Calculated properties

A Cl atom (in ClSi; bonded to Si) of reacted Si2Cl6 (split into ClSi (on Ru), 3 × Cl (on Ru) and Cl2Si (on Ru)) on uncovered (0001) face of ruthenium (coverage 0.99 per nm²) was studied in PBEsol ΔSCF on r2SCAN+rVV10 geometries (remark: not checked against measurements; other products may be lower), where its Cl 2p3/2 binding energy shift relative to Cl bonded to Si in gas-phase Si2Cl6 (work function of the adsorbate-free surface added) equals -1.97 eV.

Within r2SCAN ΔSCF on r2SCAN+rVV10 geometries, a Cl atom (in C3H7ClSi; bonded to Si; accepting an H bond from O) of the adsorbed product of the step O-Si(nPr)Cl2* + H → O-Si(nPr)Cl* + HCl (earlier: Si(nPr)Cl3 binds at O-H and loses Cl as HCl) on α-cristobalite SiO2(101) with 4.9 Q³ silanols/nm² (coverage 0.61 per nm²) (remark: not checked against measurements; the product may have lower forms) is found to have a core-level Cl 2p3/2 binding-energy shift (relative to Cl bonded to Si in gaseous Si(nPr)Cl3) of -0.71 eV, an initial-state part of the Cl 2p3/2 shift (relative to Cl bonded to Si in gaseous Si(nPr)Cl3) of 0.07 eV and a final-state (screening) part of the Cl 2p3/2 shift (relative to Cl bonded to Si in gaseous Si(nPr)Cl3) of -0.78 eV.